First-principles data

According to r2SCAN+rVV10+SOC, tetragonal CoNi2PtSi4 (space group I4mm) (-1.2% biaxial strain parallel to (001)) has a N(E) within ~0.2 eV of E_F of 0.287 states/eV per atom, a strain energy per atom of 3.706 meV atom⁻¹ and a direction-averaged in-plane stress σ_ip (positive for tension) of -4.220 GPa.

According to AM05, trigonal Cr2N4NbW (space group P3m1) (+0.8% biaxial strain parallel to (0001)) has a N(E) within ~0.2 eV of E_F of 0.416 states/eV per atom.

According to r²SCAN, tetragonal MoPt3Ti4 (space group P4/mmm) (lattice fixed to that of Ti4MoCo3) has a N(E) within ~0.2 eV of E_F of 1.001 states/eV per atom.

According to HSE06, YFeIn (space group C2/m) (at 6 GPa) (remark: doubtful: it relaxed to a cell whose proportions differ from the given one's by over 8%) has a N(E) within ~0.2 eV of E_F of 0.406 states/eV per atom, a spin polarisation near the Fermi level of 3.02 % and a maximum spin magnetic moment on a single atom of 2.841 μB.